First-principles data

[r2SCAN, from the optical spectrum] tetragonal Ta₄N₅ (space group I4/m, No. 87): plasma energy of the free electrons = 5.39 eV
[r2SCAN, from the optical spectrum] trigonal Mo₃Ir₄Sn₈ (space group P3̄m1, No. 164): plasma energy of the free electrons = 3.49 eV
[r2SCAN+rVV10, from the optical spectrum] rhombohedral SnSb (tin antimonide) (space group R3m, No. 160): plasma energy of the free electrons = 6.93 eV
[r2SCAN, from the optical spectrum] cubic Lu₂NiZn (space group Fm3̄m, No. 225): plasma energy of the free electrons = 4.75 eV